{"compound": "LaF3(0001) facet", "system": "reaction LaI* + 2 F* → La vacancy + LaF2I(g) at a top La atom (originally bonded to 9 F), periodic surface cell, 1.33 nm² in area", "method": "RPBE//r2SCAN+rVV10", "remark": "not checked against measurements", "etch product desorption energy [eV]": 2.92}
{"compound": "amorphous Si3N4, surface groups: 4.3 NH2/nm² + 4.3 NH/nm²", "system": "reaction C2F3O2* + H2O → CF3COOH + OH* at a full inhibitor layer of CF3COOH (bound by CF3COOH + NH2* → C2O2F3* + NH3; 3.4 per nm²), 1.16 nm² of surface per supercell", "method": "HSE06-D3(BJ)//r2SCAN+rVV10", "remark": "r2SCAN+rVV10 missed its lab check on layers' densities and losses; a higher saddle may lie on the way; its edge-sharing tetrahedra may be unusually reactive; one patch of a glass that a learned potential made; the slab has a lower form", "activation energy from the adsorbed state [eV]": 0.88, "TS energy relative to separated reactants [eV]": 0.31}
{"compound": "crystalline InGaZnO4 (R3m) at a substitutional Ge doping level of 3.1×10²¹/cm³ (Zn-site fraction 25%)", "system": "Ga and Zn ordered into separate layers, periodic impurities in the neutral charge state, lattice vectors from r2SCAN before doping, SOC off", "method": "TASK on r2SCAN geometries", "remark": "the same calculation in HSE06 missed its lab check", "electron conductivity effective mass [m₀]": 0.707, "ωp (unscreened) [eV]": 3.46}
{"compound": "amorphous InGaZnO4", "system": "Zn atom (bonded to 4 O; 2.30 Å from the defect) at an O vacancy holding one H (charge -1; as H on metal; the missing O was bonded to 2 Ga and 1 Zn; nearest metals In at 2.0 Å, In at 2.1 Å, In at 2.4 Å, Ga at 2.8 Å and Ga at 3.5 Å)", "method": "DFT (r2SCAN)", "remark": "not checked against measurements; a learned potential made the glass; it may ionize in a larger cell; metals trap two of the electrons, and in HSE06 such forms are almost never as stable as charge +1; without the cell's charged background, about 0.2 eV higher per unit of positive charge; with the core hole its sign may differ", "Zn 1s BE shift (initial state only) vs. mean Zn BE of the defect-free film [eV]": 0.21, "initial-state Zn 1s core-level shift (CLS) from the same atom's binding energy in the pristine structure [eV]": -0.30}
{"compound": "monolayer MoS2 with an adsorbed W_3 cluster", "system": "most stable cluster geometry obtained, surface reaction not included", "method": "DFT (PBEsol)", "remark": "the same calculation in r2SCAN+rVV10 missed its lab check; rests on an intact structure that is metastable against reacting with the surface", "binding energy per atom relative to isolated adatoms (positive = bound) [eV]": 2.28, "E_f/atom, referenced to the bulk metal [eV]": 4.31, "binding energy per atom relative to free atoms (positive = bound) [eV]": 4.83}
{"compound": "SiO2 film on the Si(110) substrate", "system": "Si atom (bonded to 4 Si at 2.33 to 2.38 Å; 3.8 Å from the defect's centre; 8.5 Å into the Si from the interface) at a Si vacancy (charge -1; spin moment 1 μB; 6.7 Å into the Si from the interface) in a stack", "method": "PBEsol ΔSCF on HSE06 geometries", "remark": "atoms' shifts narrowly missed their lab check; one small model of the interface; the mean of any spin-split line; the frozen core made Si's shifts 12% too large in test molecules", "ΔEB(Si 2p) relative to the same atom in the defect-free system [eV]": -0.39}
{"compound": "single gas-phase pair of neutral As and Hf atoms", "system": "lowest state found, E(AB) − E(A) − E(B)", "method": "scalar-relativistic Hartree-Fock", "remark": "not checked against measurements", "potential energy of interaction with the atoms 0.8 Å apart [eV]": 481.1, "potential energy of interaction with the atoms 0.9 Å apart [eV]": 296.1}
{"compound": "single gas-phase pair of neutral He and Lu atoms", "system": "in the lowest electronic state located", "method": "scalar-relativistic r2SCAN", "splitting between the two lowest-energy electron configurations found (R = 1.4 Å) [eV]": 0.70, "splitting between the two lowest-energy electron configurations found (R = 1.5 Å) [eV]": 0.62, "splitting between the two lowest-energy electron configurations found (R = 1.6 Å) [eV]": 0.54, "splitting between the two lowest-energy electron configurations found (R = 1.8 Å) [eV]": 0.41, "splitting between the two lowest-energy electron configurations found (R = 2 Å) [eV]": 0.31, "splitting between the two lowest-energy electron configurations found (R = 2.2 Å) [eV]": 0.23}
{"compound": "one Ag atom on free-standing monolayer GaSe with one Se vacancy in the upper face", "system": "where it lands from below", "method": "r2SCAN+rVV10", "electrons lost by Ag according to Bader charge analysis [e]": 0.45, "Ag magnetic moment (Hirshfeld) [μ_B]": 0.00, "total spin moment M_tot [μ_B]": 1, "shortest Ag-Se distance [Å]": 2.68}
{"compound": "free-standing (0001) film of 8 cation layers cut from layered hexagonal (P63/mmc) ZnO", "system": "indices in the a, b, c = 3.4, 3.4, 4.4 Å setting, adsorbate-free", "method": "LDA on r2SCAN+rVV10 geometries", "remark": "not checked against measurements", "surface formation energy (mean of both faces) [J m⁻²]": 0.7, "E − E_bulk(wurtzite, P63mc) [meV per cation]": 226.8, "energy of the crystal that it was cut from relative to the bulk wurtzite (P63mc) phase [meV per cation]": 123.7, "absolute electrostatic potential energy difference between the vacuum regions on either side of the slab [eV]": 0.01}
{"compound": "theta-aluminum(III) oxide", "system": "fluorine-on-oxygen substitution (FO), ground-state structure at each charge state q", "method": "DFT (r2SCAN)", "remark": "not checked against measurements", "relaxation volume ΔV_rel of the -1 charge state, Fermi energy at the valence band edge [Å3]": 6.7, "charge-state -1 relaxation volume, Fermi level pinned to the conduction band edge [Å3]": -0.5, "∂E^f/∂ε_biax, (001) plane, tensile ε > 0, q = -1, EF = VBM [meV/%]": -232, "rate of change of formation energy with axial tensile strain, stress applied along [100] only, charge -1, electron chemical potential at the valence band maximum [meV/%]": -30}
{"compound": "hafnium zirconate", "space_group": "Pc", "system": "nitrogen interstitial (N_i), polar orthorhombic phase, Hf and Zr in alternate (001) planes, charge -2, spin 1/2, about C1 symmetry, nucleus: N with 1 O at 2.05 Å, 2 Zr at 2.11 to 2.27 Å and 2 Hf at 2.11 to 2.46 Å, part of the defect and with the most spin", "method": "hybrid DFT (HSE06)", "remark": "this charge is never the stable one", "local p-channel spin population (PAW-sphere projection) [electrons]": 0.438}